Simulation summary

Calculations on LaHoAl4 (space group F-43m) with r2SCAN yield a ΔH_f of -0.53 eV per atom.
With HSE06, we obtain for InGe2TaO8 (space group C2/c) a calculated lowest direct bandgap of 5.10 eV.
With DD-r²SCANH with spin-orbit coupling, we obtain for BiAsO4 (space group I41/amd) a calculated VBM–CBM gap of 4.87 eV.
Calculations on Si: silicon with 1 B and 3 O added, and 1 Si removed, in charge state −1, structure 70e300 with PBEsol yield an energy difference ΔE with respect to the starting configuration of -0.44 eV.